First-principles data

At the DFT (r2SCAN) level, Pt5GaBi (P4/mmm) shows a width of hyperbolic range of 0.00 eV and a mean interband ε2 from 800 to 2500 nm of 61. According to DFT (r2SCAN), tetragonal TiLuSi (No. 129) has a log moment slope with log volume of 0.75 and a hydrostatic bulk modulus of 101 GPa. At the DFT (r2SCAN) level, monoclinic GaCd2CuS4 (No. 8) shows a distance to the next valence band of 0.06 eV. According to hybrid DFT (HSE06), rhombohedral SnPu3Tl3S8 (No. 166) has a calculated least direct gap of 0.43 eV. At the r2SCAN+rVV10 level, monoclinic Rb2OHI (No. 11) shows an energy above hull of 6 meV/atom, a cohesive energy of 3.21 eV/atom, a density of 3.63 g/cm³ and a formation energy with spin-orbit coupling of -1.546 eV/atom. According to DFT (r2SCAN), AgFeS2 (I-42d) has a Neel temperature of 858 K, a mean field temperature of 1340 K, a Curie Weiss temperature of -1310 K, a magnon bandwidth of 168 meV, a fastest magnon speed of 68 km/s and a slowest magnon speed of 48 km/s. At the DFT (r2SCAN) level, hexagonal Hf4C2BiTe (No. 187) shows a reflectance (450 nm) of 41 %, a reflectance (550 nm) of 51 %, a reflectance (633 nm) of 55 % and a reflectance (650 nm) of 55 %. At the DFT (r2SCAN) level, tetragonal IrNi2Sb (No. 123) shows an absorption of a small sphere in water (400 to 700 nm) of 12 μm²/μm³ and an absorption of a small sphere in water (700 to 1350 nm) of 3.1 μm²/μm³.